Calculated properties

r2SCAN+rVV10 gives sphalerite-type AlN with Li and P occupying 8.33% and 8.33% of the cation sublattice, respectively (stress-free, one quasi-random Al40Li4P4N48 cell) an effective number of nearest neighbors of Al of 3.8, an average bond length of Al of 1.879 Å, an effective number of nearest neighbors of P of 3.7, an average bond length of P of 1.671 Å, an effective number of nearest neighbors of Li of 3.8 and an average bond length of Li of 1.993 Å.

r2SCAN+rVV10 predicts that rocksalt Al0.67Sc0.33N co-doped with 2.08% Zn on the cation sublattice and 2.08% O on the anion sublattice (stress-free, one quasi-random Al31Sc16ZnN47O cell) has an effective number of nearest neighbors of Al of 5.8, an average bond length of Al of 2.065 Å, an effective number of nearest neighbors of Sc of 5.9, an average bond length of Sc of 2.162 Å, an effective number of nearest neighbors of Zn of 5.4 and an average bond length of Zn of 2.140 Å.